Computed values

Pd2Ni3, (100) surface slab, roughly 7 Å in thickness, corresponding to a {211} face of the cubic parent
functional: PW91
magnetic moment: 0.57 μB per atom

WZrSeTe3 [P3m1], Nb_Zr defect, 1 out of 4
functional: PBE+rVV10L
remark: doubtful: it includes the strain energy of another functional's geometry
substitutional energy: 1.02 eV

Ga2AlPAs2 [P3m1], Sn_As defect (next to 4 Ga), 1 out of 8
functional: DFT (PBEsol)
remark: doubtful: the moment doesn't fit the electron count, so bands are partly filled on this k-mesh
net spin magnetic moment per cell: 0.539 μ_B
highest spin magnetic moment among all atomic sites: 0.158 μ_B

SrGa4 [I4/mmm], (100) surface plane, 6.6 Å thick layer
functional: DFT (PBEsol)
remark: doubtful
DOS near EF (about ±0.2 eV): 0.556 states/eV per atom

ferric antimonate (FeSbO4) [Cmmm], V_Fe^× defect, cell size N_atoms = 24
functional: DFT (PBEsol)
remark: doubtful: the moment doesn't fit the electron count, so bands are partly filled on this k-mesh
calculated energy of the lowest unoccupied state relative to the highest occupied state: 0.000 eV

yttrium nickel borocarbide (YNi2B2C) [I4/mmm]
functional: DFT (PBEsol)
mean atomic volume: 10.6 A^3/atom

MgHg2 [I4/mmm], (100) surface plane, 7.8 Å thick layer
functional: DFT (PBE)
workfunction: 3.99 eV

Mn2CoNi [P4/mmm], (110) surface plane, 8.1 Å thick layer
functional: BLYP
workfunction: 4.09 eV

NiIBr [R3m], sheet, 4 layers
functional: rev-vdW-DF2
average nearest-neighbor distance: 2.617 angstrom
thickness excluding van der Waals radii: 21.77 angstrom
average interlayer spacing: 6.284 angstrom

In2AlP3 [P-3m1], (10-10) surface plane, 6.5 Å thick layer
functional: DFT (PBE)
remark: doubtful: it includes the strain energy of another functional's geometry
surface energy σ: 0.40 J/m2

In2AlN2As [Pm]
functional: r2SCAN meta-GGA
DOS near EF (about ±0.4 eV): 0.091 states/eV per atom

Nb4ZnAg2Al6Si3 [Pmm2]
functional: DFT (PBEsol)
remark: doubtful: the cell and its end members may not have kept one structure
energy of mixing ΔE_mix (reference states: Nb4Zn3Al6Si3 and Nb4Ag3Al6Si3, both in space group Pmm2): -25.13 meV per atom

Mo3ReS5Se3 [Pm]
functional: PET-MAD-S 1.6 (machine-learned potential)
remark: doubtful: it includes the strain energy of another functional's geometry
enthalpy of formation: -0.74 eV/atom

ZnCd5S6 [P31m]
functional: DFT (PBEsol)
remark: doubtful: it includes the strain energy of another functional's geometry
enthalpy of formation: -0.66 eV/atom

normal spinel magnesium orthostannate
functional: r²SCAN+D3(BJ)
remark: doubtful: it includes the strain energy of another functional's geometry
enthalpy of formation: -2.53 eV/atom

A15 Mo3Pt [Pm-3n], neutral Pt-on-Mo antisite, 32-atom cell
functional: SCAN
DOS near EF (about ±0.4 eV): 0.862 states/eV per atom